Computed values

K4Zn7Sn6Sb10(41-50) surface (R3m, No. 160); DFT-r2SCAN (remark: perhaps lowered by a distortion); surface formation energy: 0.4 J m-2
NaLi3Mg2Cd2Bi4 (P-42m, No. 111); Meep, on r2SCAN+rVV10 with the gap of HSE06; wire-grid PER at 365 nm: 54.4 dB; wire-grid polarizer transmittance at 365 nm: 59 %
Bi2MnTiO6(100) surface (P21, No. 4); r2SCAN+U; surface formation energy: 0.9 J m-2
Ti2NiSi2 (C2/m, No. 12); DFT-r2SCAN; bulk modulus: 171 GPa
ZnGa2SnP4(114) surface (I-4, No. 82); DFT-r2SCAN; surface formation energy: 1.0 J m-2
CuBS2 (I-42d), wavelength: 355, thickness: 2000, diameter: 80, bias: 5, gap: HSE06, bands: semilocal, shift: 0.39; HSE06, with a shift set by hand (remark: with an input set by hand); calculated energy gap of the photodiode's absorbing layer: 3.15 eV
calcium hafnate (CaHfO3) (R3c, No. 161); DFT-HSE06; net spin moment: 0.0 μB per atom
BaGa4Te7 (Pmn21, No. 31); DFT-HSE06; calculated band gap Eg: 1.8 eV
Ti2Nb (P6/mmm), (30-31) surface; DFT-r2SCAN; work function φ: 3.4 eV
CdZn3Te4 (I-42m, No. 121), carriers: electrons; PBEsol, with HSE06's band energies; electron mobility μe along the most favorable axis, from full electron–phonon matrix elements: 1300 cm²/(V s); μe ⊥ c (tetragonal, trigonal or hexagonal): 1300 cm²/(V s); μe ∥ c in a uniaxial crystal: 1300 cm²/(V s); μ(m*_DOS/m0)^(3/2) for electrons: 49 cm²/(V s); momentum relaxation time τm of electrons: 89 fs; n-type Seebeck coefficient magnitude predicted by that model for 10¹⁸ carriers/cm³: 200 uV/K
Ca3Ti2O7 (Pbcn, No. 60); DFT-r2SCAN; net spin moment: 0.0 μB per atom
rutile ruthenium dioxide; DFT-r2SCAN; bulk modulus: 264 GPa [observed: bulk modulus = 270 GPa (rutile, K' assumed 4)]
Sr2MgBi2 (Cmc21, No. 36), temperature: 300; Boltzmann equation in r2SCAN+rVV10; average κL at room temperature (BTE, r2SCAN): 1.54 W/mK; κ_lat along the lowest-conductivity axis (T = 300 K, BTE, r²SCAN): 1.19 W/mK; κL anisotropy (max/min) at room temperature from the r²SCAN phonon BTE: 1.68; mean phonon Γ/ω at room temperature (r2SCAN BTE): 1.92 %; relative coherence contribution to the lattice thermal conductivity at room temperature (BTE, r2SCAN): 4.58 %
Ba3Th3Cu6Sb8 (R3); DFT-HSE06; calculated Eg^dir: 0.72 eV
α-titanium nitride bromide(001) surface (Pmmn, No. 59); r2SCAN+rVV10; ionization potential: 6.6 eV
NbRhGe (F-43m, No. 216); HSEsol; calculated band gap Eg: 1.3 eV
CsIr3Te8 (Cm), no spin; DFT-r2SCAN; ρ_calc: 7.50 g/cm^3; cohesive energy of the solid: 3.73 eV per atom; DOS at the Fermi level: 0.403 per eV per atom
LiAlSiS4 (Pc); DFT-r2SCAN; volume: 21 Å³/atom
TiWRe2 (R-3m, No. 166), gap: HSE06, wavelength: 365, period: 100, width: 30, height: 150; PBEsol, with independent particles; film refractive index at 365 nm: 3.96; k_film(365 nm): 3.41
BiGaO3 (R3c, No. 161); r2SCAN+U; ρ_calc: 8.94 g/cm^3
RbBaSb (Pnma, No. 62); Boltzmann equation in r2SCAN; relative coherence contribution to the lattice thermal conductivity at room temperature (BTE, r2SCAN): 26.00 %; κL anisotropy (max/min) at room temperature from the r²SCAN phonon BTE: 1.06; κ_lat along the lowest-conductivity axis (T = 300 K, BTE, r²SCAN): 0.56 W/mK; mean phonon Γ/ω at room temperature (r2SCAN BTE): 4.20 %; average lattice thermal conductivity at room temperature (r2SCAN): 0.58 W/mK
MgAl3 (P3m1, No. 156), spin-orbit: if heavy; linear response in r2SCAN; electron-phonon coupling constant λ: 0.53
magnesium antimonide (Mg3Sb2) (I-42d, No. 122), temperature: 900, bands: hse06, carriers: holes, doping: 19; strained cells' levels (r2SCAN, without spin-orbit coupling); hole deformation potential: 1.7 eV
Hf2ReB2(301) surface (P4/mbm, No. 127); DFT-r2SCAN; work function φ: 3.9 eV
Mg2Cr2VO2(PO4)3 (P1, No. 1), temperature: 600; DFT-HSE06; four-phonon scattering rate normalized to the total rate for heat-carrying phonons at 600 K (BTE at the HSE06 level): 9.4 %; phonon mean-free-path at a normalised accumulated thermal conductivity of 0.5 at 600 K (Peierls–Boltzmann equation, HSE06): 10.4 nm
Tl2Hg4AlCl9 (P-1, No. 2); HSEsol; net spin moment: 0.0 μB per atom
TiGe7O16 (Cmmm, No. 65); DFT-HSE06; volume: 9 Å³/atom
CsSrAsSe4 (Pnma, No. 62); r2SCAN+rVV10; bulk modulus: 19 GPa
Hf3TiPt4Sn4 (P-43m, No. 215); DFT-r2SCAN; formation enthalpy: -1.0 eV per atom
KNa3InGa3BiSb15 (Pm); r2SCAN+rVV10; bulk modulus: 26 GPa
SnF3 (R-3, No. 148); r2SCAN+rVV10; formation enthalpy: -2.6 eV per atom
Cs2ZnAlAs2Br (I-4m2, No. 119); DFT-r2SCAN; volume: 30 Å³/atom